First-principles data

r²SCAN ΔSCF on r²SCAN+rVV10 geometries run on hydroxylated wz-ZnO(0001) (5.6 μ-OH nm⁻²), surface Zn atom (bonded to H and 3 O; 1.2 Å below the adsorbate-free surface's top heavy atom) beside reacted trisilylamine (split into H8NSi3 (on O and Zn) and H (on Zn)), at a coverage of 0.92/nm² (remark: its lab check passed, but had no case like this; the slab has an unscreened polarization field; other products may be lower) finished: final-state (screening) part of the Zn 2p3/2 shift (relative to the substrate's own line) = -0.23 eV